formula & symmetry & system & method & remark & ΔH$_f$ [eV per atom] & measured \\
\hline
HfTe$_4$ & P4/mcc & - & r²SCAN & - & -0.58 & - \\
Nb3Si2 & P4/mbm & - & optB88-vdW & doubtful: it includes the strain energy of another functional's geometry & -0.53 & - \\
Ni$_4$CuAl$_3$ & P4/mmm & - & mBEEF & doubtful: it includes the strain energy of another functional's geometry & -0.59 & - \\
Cd$_2$Pt$_2$SiGe & Pmc2$_1$ & - & HSE & doubtful: it includes the strain energy of another functional's geometry & -0.42 & - \\
Sc$_4$PAsSb$_2$ & Imma & - & r²SCAN & - & -1.33 & - \\
Ra2MgF6 & I4/mmm & - & HSE & - & -3.83 & - \\
L21 GdCu$_2$In & - & - & r²SCAN & doubtful: it includes the strain energy of another functional's geometry & -0.32 & - \\
Y$_4$Ag$_4$TeSe$_7$ & P3m1 & - & r²SCAN & - & -1.37 & - \\
MgAgCu & P4/nmm & - & PET-MAD-S 1.6 (machine-learned potential) & - & -0.08 & - \\
TiNiSi & P-62m & - & HSE & doubtful: it includes the strain energy of another functional's geometry & -0.84 & - \\
Nb$_8$Sn & I4/mmm & - & r²SCAN & - & -0.05 & - \\
VB$_3$ & R$\bar{3}$m & - & GGA-PBEsol & - & -0.54 & - \\
Ba$_4$AgGe & C2/c & - & GGA-PBEsol & - & -0.28 & - \\
Cs$_3$Ag$_2$I & C2/c & - & WC & doubtful: it includes the strain energy of another functional's geometry & -0.40 & - \\
RbAuO & I4/mmm & - & LDA & doubtful: it includes the strain energy of another functional's geometry & -0.94 & - \\
HfZrS$_2$Te$_2$ & P2/m & 2D sheet, layer number N = 1 & MS0 & doubtful: it includes the strain energy of another functional's geometry & -1.24 & - \\
Sr$_2$YScAu$_4$Zn$_4$ & C2/m & - & SevenNet-l3i5 (machine-learned potential) & - & -0.63 & - \\
TaCoNiSi3 & R3m & - & MACE-MPA-0 (machine-learned potential) & - & -0.36 & - \\
BaTiO3 & C2/c & - & r²SCAN+D3(BJ)-ATM & - & -3.32 & BaTiO3 (P4mm): formation enthalpy -1659.8 kJ/mol, or -3.4405 eV/atom (298 K) \\
K$_3$ScH$_6$ & C2/m & - & LDA & doubtful: it includes the strain energy of another functional's geometry & -0.45 & - \\
La$_6$ZnGa$_5$ & Immm & - & GGA-PBEsol & - & -0.51 & - \\
CuInTe$_2$ (copper indium ditelluride) & I$\bar{4}$2d & - & GGA-PBEsol & - & -0.21 & formation enthalpy -107.1 kJ/mol \\
HfTiTaPd & P4mm & - & mBEEF & doubtful: it includes the strain energy of another functional's geometry & -0.36 & - \\
Rb$_3$TaSe$_2$Po$_2$ & Fmm2 & - & LDA & - & -0.86 & - \\
Hf$_2$Zr$_2$VN$_5$ & C2/m & - & HSE & doubtful: it includes the strain energy of another functional's geometry & -1.72 & - \\
ZrCoGa & P$\bar{6}$2m & - & LDA & doubtful: it includes the strain energy of another functional's geometry & -0.65 & - \\
K$_2$In$_2$I$_5$Br & P1 & - & GGA-PBEsol & - & -1.08 & - \\
Ir$_4$P$_5$N$_3$ & P1 & - & r²SCAN & - & -0.33 & - \\
Ga$_3$N$_2$P & Cmc2$_1$ & - & r²SCAN & - & -0.47 & - \\
HfTiPd & Pnma & - & HSE & doubtful: it includes the strain energy of another functional's geometry & -0.47 & - \\
Ca4GeSe5 & I4 & - & LDA & doubtful: it includes the strain energy of another functional's geometry & -1.70 & - \\
CuBiSeTe & R$\bar{3}$m & - & rev-vdW-DF2 & - & -0.16 & - \\